Calculated properties

When Hf0.25Zr0.75O2 in the polar orthorhombic Pca2_1 phase (stress-free, one quasi-random Zr24Hf8O64 cell) is calculated with HSE06 on r2SCAN+rVV10 geometries, the calculated energy band gap is 5.6 eV. When ZrO2 (polar orthorhombic Pca2₁) doped with Ba on 6.25% of the cation sublattice and charge-balanced by vacancies on 3.12% of O sites ((001) film at -2% biaxial strain, one quasi-random Zr30Ba2O62 cell) is calculated with HSE06 on r2SCAN+rVV10 geometries (remark: not checked against measurements), the calculated energy band gap (counting any defect levels) is 5.2 eV. We ran HSE06 on r2SCAN+rVV10 geometries on a (001)-oriented SrTiO3/BaTiO3 perovskite superlattice (2 and 2 cation planes in turn, stress-free, space group Cm) (remark: not checked against measurements) and found that its calculated energy band gap is 3.5 eV. When zinc and tantalum co-doped AlN, rocksalt phase, at 33.3% and 16.7% of the cation sites, respectively (stress-free, one quasi-random Al24Zn16Ta8N48 cell) is calculated with HSE06 on r2SCAN+rVV10 geometries (remark: this method missed its lab check), the calculated energy band gap (counting any defect levels) is 2.0 eV. We ran r2SCAN+rVV10 on tetragonal (P42/nmc) ZrO2 with Gd on 3.12% of the cation sites, Ga on 3.12% of the cation sites and compensating vacancies on 1.56% of the O sites (stress-free, one quasi-random Zr30GdGaO63 cell) (remark: not checked against measurements; 4f levels left out) and found that its calculated energy band gap (counting any defect levels) is 4.5 eV. We ran r²SCAN on a one-monolayer-thick SnS nanosheet adopting the SnS structure type (at -4% biaxial strain, relaxed from a polar start) (remark: not checked against measurements) and found that its calculated energy band gap is 1.6 eV. When anatase TiO2 with 2 Ga for Ti and 2 Sb for Ti in 8 formula units (lowest arrangement found, stress-free, space group P2) is calculated with DD-PBE0 on r2SCAN+rVV10 geometries (remark: not checked against measurements), the calculated energy band gap is 4.7 eV. We ran HSE06 on r2SCAN+rVV10 geometries on HfO2 (polar orthorhombic Pca2₁) doped with Ca on 3.12% of the cation sublattice and charge-balanced by vacancies on 1.56% of O sites ((111) film at -2% biaxial strain, one quasi-random Hf31CaO63 cell, uniform polarization reversal through the tetragonal structure) (remark: the tetragonal structure is no minimum here, so the path may pass by others) and found that its calculated energy band gap (at the transition state) is 5.5 eV. We ran HSE06 on r2SCAN+rVV10 geometries on polar orthorhombic (Pca21) ZrO2 with Ge on 6.25% of the cation sites ((001) film at -3% biaxial strain, one quasi-random Zr30Ge2O64 cell, uniform polarization reversal with the polar and spacer layers swapping roles) and found that its calculated energy band gap (at the transition state) is 5.5 eV. We ran r2SCAN+rVV10 on polar orthorhombic (Pca21) Hf0.5Zr0.5O2 with Sc on 6.25% of the cation sites and compensating vacancies on 1.56% of the O sites (clamped to the polar phase's (001) plane at +2% biaxial strain, in its own lowest orientation, one quasi-random Hf15Zr15Sc2O63 cell) (remark: not checked against measurements) and found that its calculated energy band gap (counting any defect levels) is 3.9 eV. We ran LDA on polar orthorhombic (Pca21) Hf0.5Zr0.5O2 with Fe on 18.8% of the cation sites and compensating vacancies on 4.69% of the O sites (stress-free, one quasi-random Hf13Zr13Fe6O61 cell) (remark: not checked against measurements) and found that its calculated energy band gap (counting any defect levels) is 0.2 eV. When Zr-substituted wurtzite GaN (cation-site fraction 6.25%) with compensating cation vacancies (cation-site fraction 2.08%) (stress-free, one quasi-random Ga44Zr3N48 cell, uniform polarization reversal through the layered hexagonal structure) is calculated with HSE06 on r2SCAN+rVV10 geometries, the calculated energy band gap (at the transition state) is 2.6 eV. When antipolar orthorhombic (Pbca) ZrO2 with Y on 12.5% of the cation sites and compensating vacancies on 3.12% of the O sites, with the dopants filling adjacent cation planes in turn, normal to the polar phase's c axis (stress-free, Zr28Y4O62 cell) is calculated with LDA (remark: not checked against measurements), the calculated energy band gap (counting any defect levels) is 3.6 eV. When strontium-doped tetragonal HfO2 (space group P42/nmc) with Sr on 3.12% of its cation sites and compensating vacancies on 1.56% of its O sites (stress-free, one quasi-random Hf31SrO63 cell) is calculated with HSE06 on r2SCAN+rVV10 geometries (remark: not checked against measurements; the tetragonal cell is distorted, and is tetragonal only on average), the calculated energy band gap (counting any defect levels) is 5.9 eV. We ran r2SCAN+rVV10 on monoclinic Hf0.5Zr0.5O2, space group P21/c, with Ce substituted on 6.25% of the cation sublattice (clamped to the polar phase's (111) plane at -1% biaxial strain, in its own lowest orientation, one quasi-random Hf15Zr15Ce2O64 cell) (remark: not checked against measurements; the monoclinic phase is strongly distorted) and found that its calculated energy band gap (counting any defect levels) is 2.5 eV. We ran GGA-PBEsol on (Mg, Zr)-codoped w-Al0.75Sc0.25N with Mg on 8.33% and Zr on 8.33% of cation sites (stress-free, one quasi-random Al28Sc12Zr4Mg4N48 cell) (remark: the same calculation in HSE06 missed its lab check) and found that its calculated energy band gap (counting any defect levels) is 2.3 eV. We ran HSE06 on r2SCAN+rVV10 geometries on wurtzite AlN with La on 8.33% of the cation sites (stress-free, one quasi-random Al44La4N48 cell) (remark: this method missed its lab check) and found that its calculated energy band gap (counting any defect levels) is 4.2 eV. We ran LDA on Sr5Ti4O13 in the Ruddlesden-Popper structure ((001) film at -1% biaxial strain, space group Ccce) (remark: not checked against measurements) and found that its calculated energy band gap is 1.9 eV. We ran HSE06 on r2SCAN+rVV10 geometries on rutile TiO2 ((100) film at -2% biaxial strain, space group Pnnm) (remark: not checked against measurements) and found that its calculated energy band gap is 3.5 eV. When O-deficient, Yb-doped monoclinic Hf0.5Zr0.5O2 (P21/c), 6.25% of cation sites holding Yb and 1.56% of O sites empty for charge neutrality (stress-free, one quasi-random Hf15Zr15Yb2O63 cell) is calculated with HSE06 on r2SCAN+rVV10 geometries (remark: not checked against measurements; 4f levels left out), the calculated energy band gap (counting any defect levels) is 4.9 eV. We ran HSE06 on r2SCAN+rVV10 geometries on (Mg, O)-codoped GaN in the layered hexagonal structure (buckling fixed at zero, 2.08% cation and 2.08% anion substitution, respectively) (stress-free, one quasi-random Ga47MgN47O cell) (remark: this method missed its lab check) and found that its calculated energy band gap (counting any defect levels) is 2.7 eV. When a bilayer of α-In2Se3-type In2S3 (fourfold side up) on α-In2Se3-type In2S3 (fourfold side down) in AbBcA CaBbC stacking (sites lettered from the bottom, anions in capitals) is calculated with HSE06 on r2SCAN+rVV10 geometries (remark: not checked against measurements), the calculated energy band gap is 1.9 eV. When a 0°-aligned MoS2/MoS2 bilayer (bottom layer AbA, top layer BcB) (at -2% biaxial strain, sites lettered from the bottom, anions in capitals) is calculated with optB86b-vdW (remark: not checked against measurements), the calculated energy band gap is 1.4 eV. We ran HSE on Pca21-phase Hf0.5Zr0.5O2 doped with 12.5% Gd and 6.25% Ti (cation-site basis) and containing 3.12% compensating O vacancies (O-site basis) (stress-free, one quasi-random Hf13Zr13Gd4Ti2O62 cell) (remark: not checked against measurements; the polar phase is strongly distorted; 4f levels left out) and found that its calculated energy band gap (counting any defect levels) is 4.7 eV.